DFT results

Task: estimate the SCAN+rVV10 result for InGaS2Te (Cc).
Answer: mixing enthalpy with respect to Cc Ga2S2Te and Cc In2S2Te 11.53 meV/atom